rock-salt ZrS: theory against experiment

### Lattice constant a
| source | value | notes |
|---|---|---|
| DFT-PBEsol | 5.161 Å | calculated |
| DFT-PBE | 5.228 Å | calculated |
| DFT-r2SCAN | 5.224 Å | calculated |
| expt. | 5.25 Å | cF8 |
| expt. | 5.24 Å | NaCl type, at 1:1 composition, vacancies on both sublattices |
| expt. | 5.152 Å | NaCl type, 298 K |

### Band gap
| source | value | notes |
|---|---|---|
| HSEsol | 0.00 eV | calculated |
| rev-vdW-DF2 | 0.00 eV | calculated |
| WC | 0.00 eV | calculated |
| DFT-HSE06 | 0.00 eV | calculated |
| MS0 | 0.00 eV | calculated |
| DFT-r2SCAN | 0.00 eV | calculated |
| GFN1-xTB (tight binding) | 0.00 eV | calculated |
| BLYP | 0.00 eV | calculated |
| DFT-PBE | 0.00 eV | calculated |
| DFT (LDA) | 0.00 eV | calculated |
| DFT-PBEsol | 0.00 eV | calculated |
| revPBE | 0.00 eV | calculated |
| AM05 | 0.00 eV | calculated |
| LAK | 0.00 eV | calculated |
| expt. | 0 eV | NaCl type, a metal, no gap |